| Compound | Case | Method | Maximum restoring force on the Al atom [eV/Å] | Upward displacement of the Al atom at maximum force [Å] | Polar ejection angle θ as the Al clears the surface [degrees] | Lateral kinetic energy of the Al atom as it clears the surface [eV] | Slab KE as Al clears the surface [eV] | Maximum atomic displacement in the slab as the Al atom clears the surface [Å] |
|---|---|---|---|---|---|---|---|---|
| aluminum (111) (clean starting surface, added oxygen coverage 4.8 nm⁻²) | recoil ejection of Al from the surface, surface-normal outward recoil, Er = 6.754 eV, Al with 8 Al-Al / 2 Al-O bonds to the surface, 0.70 Å below the topmost atom, lateral cell 0.83 nm², 0 K, one trajectory | r2SCAN molecular dynamics | 2.13 | 2.14 | 26 | 0.10 | 0.54 | 0.89 |